crystal, symmetry, system, functional, remark, result
clean (110) surface of Mo, -, "reaction Cu(acac)2 → Cu(acac)* + acac* (dissociative adsorption), lateral cell area of 1.12 nm²", r²SCAN+rVV10, crowded by its periodic images; the saddle covers only a later part of the step; the saddle may be that of another motion, zero point energy correction to the activation barrier from the path's start -0.01 eV; zero-point energy correction to the transition-state energy relative to the separated reactants -0.11 eV
zinc-blende AlAs, F-43m, "C on As's site, charge -1, no free-carrier scattering, 1e20 defects/cm³, 300 K, relaxation-time approximation", HSE06 (partly with r²SCAN force constants) + T-matrix and Boltzmann transport, the same calculation in r2SCAN missed its lab check on dopants that give free carriers; the defect's scattering is probably a little low, ν at 50% cumulative κ_L 1.7 THz; phonon mean free path (MFP) at which cumulative κ reaches 50% of the total 420 nm
CoSi2, Fm-3m, "free-standing 0.75 nm thick (110) film, 4 atomic layers, with 5 H atoms/nm² adsorbed in an ordered layer on the top face, 300 K, current along [001]", RPBE on rescaled r²SCAN geometries, not checked against measurements, ballistic Landauer conductance per unit width at μ − E_F = -0.2 eV 4.51 G₀/nm; ballistic Landauer conductance per unit width at μ − E_F = -0.1 eV 5.13 G₀/nm; ballistic Landauer conductance per unit width at μ − E_F = +0.1 eV 4.32 G₀/nm; ballistic Landauer conductance per unit width at μ − E_F = +0.2 eV 3.33 G₀/nm
the aqueous cleavage of the Ge-O bond of GeH2(SiH3)-OH (a cluster model of SiGe) by F⁻, -, "3 further explicit waters, etchant at 1 mol/L, associative path", ωB97M-V/SMD//B3LYP-D4, "this method missed its lab check; the change with temperature is unreliable; rough, as its top isn't a saddle", Gibbs energy of activation at 80 °C taken as the largest increase from the reactants or any preceding minimum 93.9 kJ mol⁻¹; log10 of the per-bond transition state theory rate in s⁻¹ at 80 °C in 1 M etchant -1.0
antipolar orthorhombic (Pbca) Hf0.5Zr0.5O2 with Ti on 6.25% of the cation sites, -, "clamped to the polar phase's (111) plane at 0% biaxial strain, in its own lowest orientation, one quasi-random Hf15Zr15Ti2O64 cell", HSE06 on r²SCAN+rVV10 geometries, not checked against measurements, computed energy gap (counting any defect levels) 4.65 eV
SiCl2I2 adsorbed on Si/Ti-terminated C54-TiSi2(131) (axes a < b < c), -, -, r²SCAN+rVV10//rev-vdW-DF2, "the same calculation in rev-vdW-DF2 missed its lab check; an adsorbate has partly split; some starts fell apart, so it may be short-lived", "E_ad (negative = bound) -2.53 eV; formation energy relative to HCl(g), SiH4(g), HI(g) and H2(g) -5.51 eV"
bare monoclinic WO3(001), -, "ordered monolayer of the carboxylic acid C13H10O2 (R-COOH → RCOO* + H*, R = biphenyl-4-yl, H* on a surface anion), 3.69 molecules per nm², 2 per cell", optB88-vdW on rev-vdW-DF2 geometries, "this kind of calculation missed its lab check; such changes were mostly too negative; protons moved, so the layer isn't quite the equation's product", "work function shift relative to the uncoated surface, from the vacuum potential step in the absence of band bending -2.32 eV"
gaseous NiCl2(cod), -, "name: dichloro(1,5-cyclooctadiene)nickel", B2GP-PLYP-D3(BJ)//ωB97X-D3(BJ), not checked against measurements; the double hybrid and the other functionals disagree, VDE (anion) 3.31 eV
α-cristobalite SiO2(101) with single silanols (one OH per surface Si) at 4.9 per nm², -, "reaction O-MoCl4* + iPrOH → O-MoCl3(OiPr)* + HCl (co-reactant's ligand exchange; following O-H* + MoCl5 → O-MoCl4* + HCl; the grafted Mo is bonded to one O of the surface), lateral cell area of 1.63 nm²", r²SCAN+rVV10, -, Mo-O bond length of the newly formed bond in the product 1.90 Å; H-O bond length of the newly formed bond in the product 0.97 Å
oxygen vacancy in amorphous In–Ga–O (In:Ga = 2:1), -, "structure 5, 180 atoms per cell, E_F = E_C, μ = ½E(O2)", HSE06 (relaxed in HSE06), a learned potential made the glass; not checked against measurements, "formation energy E^f[X^q] of the lowest-energy site, q = 0 2.23 eV"
amorphous 5:1:6 indium-gallium-zinc oxide, -, "O atom (bonded to 2 In and 1 Zn; 2.67 Å from the defect) at an O vacancy holding one H (charge +1; as H on metal; the missing O was bonded to 2 In and 2 Zn; nearest metals Zn at 2.0 Å, In at 2.2 Å, Zn at 2.2 Å, In at 2.3 Å and Ga at 3.7 Å)", DFT (r2SCAN), "not checked against measurements; a learned potential made the glass; without the cell's charged background, about 0.2 eV higher per unit of positive charge; with the core hole its sign may differ", "ΔE_B(O 1s, initial state) with respect to the pristine-film O average -0.15 eV; O 1s binding energy shift without final-state effects, relative to the same atom in the absence of the defect 0.22 eV"
one added water molecule (whole or as two hydroxyls) in amorphous In-Zn oxide (In:Zn = 1:1), -, "at a site beside a void where it rests at charge 0 as two hydroxyls, with O bonded to Zn at 1.91 Å, Zn at 2.03 Å, In at 2.34 Å, and O bonded to Zn at 1.97 Å, In at 2.23 Å, Zn at 2.29 Å, Fermi level at the conduction band minimum, against water vapour", hybrid DFT (HSE06), "a learned potential made the glass; not checked against measurements, and a related check on crystals missed; without dispersion; one site in one model", formation energy in charge state 0 -0.96 eV
"Fe at the Cu/β-Si3N4 coincidence phase boundary, (111) plane of Cu against (0001) plane of β-Si3N4", -, "substituting at the Cu site of greatest compression, areal density one solute per 0.50 nm², 9:1 cell matching, rotation angle 0°, Si3N4 in-plane strains of -0.3% and -0.3%", DFT (r2SCAN), "not checked against measurements; an idealized interface, with no sites tried inside the Si3N4", segregation energy from substitutional solution in bulk copper (negative when the solute is bound) 0.00 eV
the first transition state in the aqueous cleavage of the Si-O bond of Si(OSiH3)2(SiH3)-OSiH3 (a cluster model of silicon's native oxide) by F⁻, -, "3 further explicit waters, etchant at 1 mol/L, associative path; at this point: Si-F forms", ωB97M-V/SMD//B3LYP-D4, -, Wiberg bond index (WBI) for the Si-O bond to the departing group 0.71; IAO atomic charge at the Si centre 1.50 e; leaving-oxygen IAO charge -1.00 e; Wiberg index of the developing Si···F bond 0.18
bare ruthenium(0001), -, "reaction Ru(cymene)(chd) → Ru(cymene)* + chd* (Ru(cymene)(chd) = (1,3-cyclohexadiene)(p-cymene)ruthenium) at a full inhibitor layer of (dimethylamino)trimethylsilane (bound by SiMe3(NMe2) → SiC5H14N* + ½ H2; 1.9 per nm²), less one molecule per cell,, slab cell with a surface area of 1.57 nm²", r²SCAN+rVV10, not checked against measurements, reaction energy from the separated reactants to the adsorbed products -1.83 eV
silver, #225, Ru_Ag at the (111) CTB, DFT (r2SCAN), -, local magnetic moment on Ru in the site adjacent to the fault plane 1.45 Bohr magnetons; m_Ru away from the fault (bulk-like site) 1.62 Bohr magnetons